Calculated properties

Calculations on Ti3TaNb2W3Al3 (Imm2) ((001) plane strained biaxially by +1%) with TPSS yield a calculated band-gap energy of 0.00 eV.